| compound | system | method | result |
|---|---|---|---|
| wurtzite-type GaN with lanthanum substituted on 16.7% of the cation sites | (0001) film, ε_xx = ε_yy = 0%, single SQS cell (Ga40La8N48) | r2SCAN+rVV10 | Q_Bader(Ga), mean 1.63 e; Q_Bader(La), mean 1.85 e; Q_Bader(N), mean -1.66 e |
| Hf-doped wurtzite GaN with Hf on 12.5% of cation sites and charge-compensating vacancies on 4.17% of cation sites | cell and ions relaxed to zero stress, single Ga40Hf6N48 SQS cell | r2SCAN+rVV10 | Q_Bader(Ga), mean 1.66 e; Q_Bader(Hf), mean 2.36 e; Q_Bader(N), mean -1.68 e |
| cubic rocksalt (B1) GaN with 16.7% scandium substitution on the cation sublattice | cell and ions relaxed to zero stress, single Ga40Sc8N48 SQS cell | r2SCAN+rVV10 | Q_Bader(Ga), mean 1.73 e; Q_Bader(Sc), mean 1.93 e; Q_Bader(N), mean -1.76 e |
| rock salt GaN with Zn on 25% of the cation sites and Si on 25% of the cation sites | stress-free, one quasi-random Ga24Zn12Si12N48 cell | r2SCAN+rVV10 | Q_Bader(Ga), mean 1.74 e; Q_Bader(Si), mean 3.11 e; Q_Bader(Zn), mean 1.21 e; Q_Bader(N), mean -1.95 e |
| layered hexagonal phase of GaN containing zinc at 8.33% and hafnium at 8.33% of the cation sites, constrained to stay flat | cell and ions relaxed to zero stress, single Ga40Zn4Hf4N48 SQS cell | r2SCAN+rVV10 | Q_Bader(Ga), mean 1.70 e; Q_Bader(Zn), mean 1.14 e; Q_Bader(Hf), mean 2.37 e; Q_Bader(N), mean -1.71 e |
| layered hexagonal (held flat) GaN with Ge on 18.8% of the cation sites and compensating vacancies on 6.25% of the cation sites | stress-free, one quasi-random Ga36Ge9N48 cell | r2SCAN+rVV10 | Q_Bader(Ga), mean 1.71 e; Q_Bader(Ge), mean 2.11 e; Q_Bader(N), mean -1.68 e |
| zinc blende GaN with Ca on 4.17% of the cation sites and Ti on 4.17% of the cation sites | stress-free, one quasi-random Ga44Ca2Ti2N48 cell | r2SCAN+rVV10 | Q_Bader(Ga), mean 1.65 e; Q_Bader(Ti), mean 2.03 e; Q_Bader(Ca), mean 1.42 e; Q_Bader(N), mean -1.65 e |
| rock-salt GaN co-doped with 12.5 at.% Zn and 12.5 at.% Zr (cation basis) | cell and ions relaxed to zero stress, single Ga36Zn6Zr6N48 SQS cell | r2SCAN+rVV10 | Q_Bader(Ga), mean 1.73 e; Q_Bader(Zr), mean 2.39 e; Q_Bader(Zn), mean 1.19 e; Q_Bader(N), mean -1.74 e |
| layered hexagonal (held flat) GaN with Li on 4.17% of the cation sites and Zr on 8.33% of the cation sites | stress-free, one quasi-random Ga42Zr4Li2N48 cell | r2SCAN+rVV10 | Q_Bader(Ga), mean 1.69 e; Q_Bader(Zr), mean 2.33 e; Q_Bader(Li), mean 0.88 e; Q_Bader(N), mean -1.71 e |
| Zn/Hf co-substituted wurtzite GaN with cation-site fractions of 4.17% Zn and 4.17% Hf | cell and ions relaxed to zero stress, single Ga44Zn2Hf2N48 SQS cell | r2SCAN+rVV10 | Q_Bader(Ga), mean 1.66 e; Q_Bader(Zn), mean 1.11 e; Q_Bader(Hf), mean 2.34 e; Q_Bader(N), mean -1.67 e |
| wurtzite GaN with Sc on 33.3% of the cation sites | (0001) film at +1% biaxial strain, one quasi-random Ga32Sc16N48 cell | r2SCAN+rVV10 | Q_Bader(Ga), mean 1.64 e; Q_Bader(Sc), mean 1.90 e; Q_Bader(N), mean -1.73 e |
| Dy-substituted GaN in the layered hexagonal phase, kept flat, with Dy at 25% cation-site occupancy | cell and ions relaxed to zero stress, single Ga36Dy12N48 SQS cell | r2SCAN+rVV10 | Q_Bader(Ga), mean 1.64 e; Q_Bader(Dy), mean 1.90 e; Q_Bader(N), mean -1.71 e |
| wz-GaN | (0001) film, biaxial in-plane strain of +3% | r2SCAN+rVV10 | Q_Bader(Ga), mean 1.66 e; Q_Bader(N), mean -1.66 e |
| zinc-blende phase of GaN in which beryllium substitution for 6.25% of the cations is compensated by vacancies on 2.08% of the nitrogen sublattice | cell and ions relaxed to zero stress, single Ga45Be3N47 SQS cell | r2SCAN+rVV10 | Q_Bader(Ga), mean 1.65 e; Q_Bader(Be), mean 1.72 e; Q_Bader(N), mean -1.69 e |
| Dy-substituted GaN in the layered hexagonal phase, kept flat, with Dy at 33.3% cation-site occupancy | cell and ions relaxed to zero stress, single Ga32Dy16N48 SQS cell | r2SCAN+rVV10 | Q_Bader(Ga), mean 1.62 e; Q_Bader(Dy), mean 1.90 e; Q_Bader(N), mean -1.72 e |
| wurtzite GaN with Ca on 16.7% of the cation sites and Hf on 16.7% of the cation sites | (0001) film at +2% biaxial strain, one quasi-random Ga32Ca8Hf8N48 cell | r2SCAN+rVV10 | Q_Bader(Ga), mean 1.62 e; Q_Bader(Ca), mean 1.46 e; Q_Bader(Hf), mean 2.32 e; Q_Bader(N), mean -1.71 e |
| wurtzite GaN with B on 25% of the cation sites | stress-free, one quasi-random Ga36B12N48 cell | r2SCAN+rVV10 | Q_Bader(Ga), mean 1.66 e; Q_Bader(B), mean 2.21 e; Q_Bader(N), mean -1.80 e |
| antipolar o-Hf0.5Zr0.5O2 (Pbca) with 6.25% Ga cation substitution compensated by 1.56% vacancies on the O sublattice | polar-phase (001) in-plane lattice, ε_∥ = +3%, this phase in its lowest-energy epitaxial orientation, single quasirandom Hf15Zr15Ga2O63 supercell | r2SCAN+rVV10 | Q_Bader(Ga), mean 1.98 e; Q_Bader(Hf), mean 2.73 e; Q_Bader(Zr), mean 2.68 e; Q_Bader(O), mean -1.35 e |
| wurtzite GaN with Zn on 16.7% of the cation sites and Si on 16.7% of the cation sites | (0001) film at +2% biaxial strain, one quasi-random Ga32Zn8Si8N48 cell | r2SCAN+rVV10 | Q_Bader(Ga), mean 1.66 e; Q_Bader(Zn), mean 1.12 e; Q_Bader(Si), mean 3.13 e; Q_Bader(N), mean -1.82 e |
| gallium-doped Hf0.5Zr0.5O2, monoclinic P21/c polymorph, 12.5% cation-site substitution, 3.12% of O sites vacant as compensation | polar-phase (001) in-plane lattice, ε_∥ = -2%, this phase in its lowest-energy epitaxial orientation, single quasirandom Hf14Zr14Ga4O62 supercell | r2SCAN+rVV10 | Q_Bader(Ga), mean 2.02 e; Q_Bader(Hf), mean 2.71 e; Q_Bader(Zr), mean 2.67 e; Q_Bader(O), mean -1.34 e |
| Zn/Hf co-substituted wurtzite GaN with cation-site fractions of 16.7% Zn and 16.7% Hf | (0001) film, ε_xx = ε_yy = 0%, single SQS cell (Ga32Zn8Hf8N48) | r2SCAN+rVV10 | Q_Bader(Ga), mean 1.65 e; Q_Bader(Zn), mean 1.11 e; Q_Bader(Hf), mean 2.33 e; Q_Bader(N), mean -1.68 e |
| layered hexagonal (held flat) GaN with B on 4.17% of the cation sites | clamped to the wurtzite phase's (0001) plane at 0% biaxial strain, one quasi-random Ga46B2N48 cell | r2SCAN+rVV10 | Q_Bader(Ga), mean 1.70 e; Q_Bader(B), mean 2.29 e; Q_Bader(N), mean -1.72 e |
| zinc blende GaN with Zn on 8.33% of the cation sites and O on 8.33% of the anion sites | stress-free, one quasi-random Ga44Zn4N44O4 cell | r2SCAN+rVV10 | Q_Bader(Ga), mean 1.67 e; Q_Bader(Zn), mean 1.15 e; Q_Bader(O), mean -1.33 e; Q_Bader(N), mean -1.65 e |
| rock salt GaN with Be on 12.5% of the cation sites and compensating vacancies on 4.17% of the N sites | stress-free, one quasi-random Ga42Be6N46 cell | r2SCAN+rVV10 | Q_Bader(Ga), mean 1.72 e; Q_Bader(Be), mean 1.73 e; Q_Bader(N), mean -1.80 e |